Computed values

We ran r2SCAN on HSE06 geometries on Mg substituting for Ga neighboring Zn substituting for Ga (MgGa–ZnGa) in hexagonal gallium mononitride (charge -1, spin 1/2, about C1 symmetry, nucleus: N with 3 Ga at 1.92 to 1.94 Å and 1 Zn at 2.01 Å, 3.15 Å from the atom with the most spin) (remark: in a test radical the isotropic part was over 25% off the all-electron value) and found that its isotropic hyperfine parameter A$_{iso}$ of ¹⁴N is 12.8 MHz and its nitrogen-14 anisotropic hyperfine parameter (A∥ − a)/2 is 6.91 MHz. We ran DFT (r2SCAN) on an O atom (bonded to 3 Ga and 1 Zn; to 2 Ga and 2 Zn without the defect; 2.22 Å from the defect) at an O vacancy (charge +2; the missing O was bonded to 2 Ga and 2 Zn; nearest metals Ga at 2.1 Å, Ga at 2.3 Å, Zn at 2.4 Å, Zn at 2.7 Å and Ga at 3.6 Å) in amorphous Ga-Zn-O with Ga:Zn = 2:1 (remark: such values missed their lab check; a learned potential made the glass) and found that its electric quadrupole coupling constant C_Q of the O-17 nucleus is 3.04 MHz and its EFG asymmetry parameter η is 0.70. When a surface Zr atom (bonded to 6 O, and to N of the adsorbate; 1.5 Å below the adsorbate-free surface's top heavy atom; one of 2 alike) beside intact adsorbed Sn(NMe2)4 on hydroxylated monoclinic ZrO$_2$ ($\bar{1}$11) facet with 4.5 μ-OH groups per nm² (at a coverage of 0.75/nm²) is calculated with r2SCAN ΔSCF on r2SCAN+rVV10 geometries (remark: its lab check passed, but had no case like this; a bond of the surface opens; less sure, as electrons probably drifted into a level that the hole pulls down; less sure for a transition metal in a compound), the Zr 3d5/2 binding energy shift relative to the substrate peak is -0.10 eV and the Zr 3d5/2 XPS shift due to final-state effects, measured from the substrate's own peak is -0.03 eV. We ran r2SCAN ΔSCF on r2SCAN+rVV10 geometries on a C atom (bonded to 3 H and O) of intact adsorbed MeOH on bare In0.5Ga0.5As(110) (coverage 0.69 per nm²) (remark: its lab check passed, but had no case like this; the alloy is an ordered stand-in; less sure, as electrons probably drifted into a level that the hole pulls down) and found that its BE(C 1s) relative to E$_{vac}$ of the surface prior to adsorption (single-line experimental calibration) is 291.66 eV. We ran transition-state theory on r2SCAN+rVV10 on one Ag atom adsorbed on the Al(111) slab with an applied equibiaxial tensile strain of 3% (remark: not checked against measurements; the prefactor is assumed, and may be tenfold off) and found that its exchange rate per path with a surface atom at 25 °C is 2900 s⁻¹, its exchange rate per path with a surface atom at 100 °C is 160000 s⁻¹, its exchange rate per path with a surface atom at 250 °C is 1.6e+07 s⁻¹ and its exchange rate per path with a surface atom at 400 °C is 2.1e+08 s⁻¹. When an In atom (neighbours O at 2.05, 2.17, 2.20, 2.22 and 2.26 Å; nearest metal Zn at 3.29 Å; 2.57 Å from the defect) at interstitial H (charge +1; as a hydroxyl; nearest metals In at 2.5 Å, In at 2.6 Å, Ga at 2.6 Å, Zn at 2.7 Å and In at 2.7 Å) in amorphous 2:1:3 indium-gallium-zinc oxide is calculated with DFT (r2SCAN) (remark: not checked against measurements; a learned potential made the glass; without the cell's charged background, about 0.2 eV higher per unit of positive charge; with the core hole its sign may differ), the In 1s binding energy shift in the initial-state approximation, relative to the In mean in the pristine film is 0.43 eV and the initial-state contribution to the In 1s binding energy shift, referenced to the same atom with no defect present is 0.25 eV. When a Pt substitutional (PtGe) in diamond-cubic germanium (at the measured lattice, charge 0, atom: Ge with 1 Pt at 2.39 Å and 3 Ge at 2.44 to 2.49 Å, 2.4 Å from the defect) is calculated with DFT (r2SCAN) (remark: the ground state's spin is unsure), the ground-state q$_{Bader}$(Ge) is 0.24 e and the Bader charge difference Δq of Ge (defective minus pristine crystal) is 0.24 e. When a dangling bond of As3≡Ga• type near the GaAs(110)/HfO$_2$ interface (1.0 Å into the GaAs from interface 2, the lower (110) face of GaAs against HfO2, total charge 0, reaction: Ga• + H2 → Ga-H + H) is calculated with hybrid DFT (HSE06) (remark: one path at one site in one model; not checked against measurements), the reaction energy from isolated reactants to isolated products is 1.49 eV. When the reaction Ru(dmpd)2* → Ru(CH3C(CH)CHC(CH2)CH3)(dmpd)* + H* on Ru(0001) precovered with 1.3 dmpd per nm² (1.59 nm² cell, dmpd: 2,4-dimethylpentadienyl) is calculated with RPBE//rev-vdW-DF2 (remark: any barrier to entering the layer is left out), the transition-state energy referenced to the vapor-phase reactant is 2.26 eV. When a surface Co atom (bonded to 7 Si, and to W of the adsorbate; 0.3 Å below the adsorbate-free surface's top heavy atom) beside reacted WCl6 (split into Cl5W (on Co and Si) and Cl (on Si)) on uncovered (111) face of CoSi$_2$ with a terminal silicon–cobalt–silicon trilayer (at a coverage of 0.91/nm²) is calculated with r2SCAN ΔSCF on r2SCAN+rVV10 geometries (remark: its lab check passed, but had no case like this; other products may be lower), the Co 2p3/2 binding energy shift relative to the substrate peak is 0.34 eV, the ΔBE_initial(Co 2p3/2) vs. substrate peak is 0.53 eV and the Co 2p3/2 XPS shift due to final-state effects, measured from the substrate's own peak is -0.19 eV. We ran RPBE//r2SCAN+rVV10 on the reaction N2H4 → NH2* + NH2* (dissociative adsorption) on Cu(110) surface, no adsorbates or surface termination groups (surface cell area 1.08 nm²) (remark: not checked against measurements) and found that its binding energy before reaction (negative if bound) is -0.46 eV and its reaction energy ΔE, separated reactants → product is -2.03 eV. We ran TASK on r2SCAN geometries on ZnO (P63mc) with Sc on 1.39% of the Zn sites (5.9×10²⁰ cm⁻³) (periodic array of neutral dopants, at the undoped r2SCAN lattice, no spin-orbit coupling) (remark: not checked against measurements) and found that its E$_F$ relative to the CB edge is 0.778 eV. We ran HSE06 on r2SCAN+rVV10 geometries on m-phase HfO$_2$ (P21/c), uncompensated V_O site fraction 3.12% (Hf$_{32}$O$_{62}$ cell, energetically most favorable orientation of this phase when held to the polar phase's (111) plane at 0% equibiaxial strain) (remark: not checked against measurements; the monoclinic phase is strongly distorted) and found that its highest occupied electronic level measured from that of the polar Pca2_1 film, with energies lined up at the anions is 0.34 eV and its conduction-band-minimum shift from the polar Pca21 film's value, anion-aligned is 0.28 eV. We ran RPBE//r2SCAN+rVV10 on the reaction GaCl3* + THF(g) → GaCl3(THF)* at a top Ga atom (originally bonded to 3 O) on bare β-Ga2O3(010) (1.37 nm² cell) (remark: not checked against measurements; a state may be metastable; the surface is metastable, as it has a lower form) and found that its reaction energy of the ligand's uptake is 0.31 eV. We ran hybrid DFT (HSE06) on F substituting for O (FO) in A-lanthanum sesquioxide (6-coordinate O site, mean O–La bond length 2.73 Å, spin-only moments 0 μB (charge +1) and 1 μB (charge 0)) (remark: from an extrapolated curve; such values missed their lab check) and found that its ΔE$_{rel}$ at q = 0, initial geometry q = +1 is 0.82 eV and its Huang–Rhys factor on the q = 0 potential energy surface, starting from the q = +1 structure is 24. When Ga$_2$SeTe$_2$ monolayer, α-In$_2$Se$_3$ structure, selenium-gallium-tellurium-gallium-tellurium from the bottom (polar AbBaC arrangement at its own equilibrium lattice, where the polar form has its tetrahedrally coordinated metal below) is calculated with DFT-LDA (remark: not checked against measurements; rough, as the gap is nearly or fully closed; the gap closes away from the polar form, so it's sensitive to the k-mesh), the relative energy with respect to the polar structure is 4.64 meV per 5-atom cell. When one impact of a neutral 50 eV Ar atom on Si(111) bearing one H on each top Si atom, 5.2 per nm² of these then exchanged for Cl (normal incidence, impact parameter 1.16 Å to Cl (2.0 Å above the top) and 1.16 Å to Si (0.1 Å below the top), slab at 0 K, at the instant of peak force on the projectile) is calculated with DFT (r2SCAN) (remark: not checked against measurements; one trajectory, not a mean), the potential energy referenced to the undisturbed surface and a distant projectile is 13.43 eV. We ran hybrid DFT (HSE06) on a normal Al-O bond in the near-interface region of Al$_2$O$_3$ on As-terminated GaAs(001) (2.7 Å into the amorphous Al2O3 from interface 1, the upper As-terminated (001) face of GaAs against Al2O3, total charge 0, reaction: Al-O + H2 → Al-H + H-O) (remark: one path at one site in one model; the bonds that change differ from those named; not checked against measurements) and found that its initial-state energy on the reaction path, measured from the bare neutral site and isolated H$_2$ is 0.36 eV, its transition-state energy relative to the isolated neutral site and gas-phase H$_2$ is 1.29 eV and its E$_{FS}$ relative to neutral site + H$_2$(g) is 0.54 eV. We ran B3LYP-D4/C-PCM with no outer waters on [Sr(H$_3$SiO$_4$)(OH)(H$_2$O)$_6$] in water (distorted dodecahedral, singlet, ligand bound by 1 OH, protonated at O ×2 and coordinated O; ligand, in any protonation state: silicate) and found that its bond length from Sr to the ligand's OH is 2.707 Å, its Sr–O(hydroxide) bond distance is 2.517 angstrom, its shortest bond distance between strontium and an aqua ligand is 2.583 angstrom and its longest Sr–O(H2O) bond is 2.845 angstrom. When antipolar orthorhombic (Pbca) Hf0.5Zr0.5O2 with Ga on 6.25% of the cation sites and P on 6.25% of the cation sites (stress-free, one quasi-random Hf14Zr14Ga2P2O64 cell) is calculated with r2SCAN+rVV10, the effective coordination number around P is 4.0, the mean bond length around P is 1.561 angstrom, the effective coordination number around O is 3.0 and the mean bond length around O is 2.046 angstrom. When the reaction NH2(surface) + 1/2 Br2(g) → Br(surface) + 1/2 N2(g) + H2(g) on β-Si3N4(10-10) with 4.5 NH2 and 4.5 NH per nm², after replacing 0.8 NH2 per nm² by Br (1.32 nm² cell) is calculated with RPBE//r2SCAN+rVV10 (remark: not checked against measurements), the coverage-averaged reaction energy, 0 → this coverage is 0.13 eV. When N substituting for O neighboring interstitial H (N$_\text{O}$–H$_\text{i}$) in cubic scandium sesquioxide (lowest formation energy configuration for each q) is calculated with hybrid DFT (HSE06) (remark: not checked against measurements), the lowest eigenvalue of the elastic dipole tensor in charge state 0 (positive for lattice expansion) is 1.5 eV, the middle principal value of the elastic dipole tensor P$_{ij}$ at q = 0 (positive = expands the crystal) is 3.3 eV and the elastic dipole tensor, max. principal value (q = 0, > 0 for expansion) is 6.3 eV. When N substituting for O neighboring interstitial H (N$_\text{O}$–H$_\text{i}$) in tetragonal germanium(IV) oxide (q = +1, point group Cs) is calculated with DFT (r2SCAN), the d(H–O) at the defect is 0.989 angstrom, the H···A distance (A = nearest acceptor faced by the defect H, here O) is 1.91 angstrom, the mean N–Ge distance (defect N to 3 Ge neighbours) is 1.914 angstrom and the total spin magnetic moment is 1 μ_B. When the aqueous oxidation of the Si-H bond of Si(SiH3)3-H (a cluster model of silicon) by HO2⁻ (1 further explicit water, etchant at 1 mol/L, multistep oxidation) is calculated with ωB97M-V/SMD//B3LYP-D4 (remark: this method missed its lab check; probably too high, as this functional overestimates saddles with a long O-O bond; with so few waters the separated reactants lie too high, so the etchant seems too reactive), the electronic energy of the second transition state relative to the separated reactants, H-O forms, Si-H breaks and O-O breaks is 41.0 kJ mol⁻¹.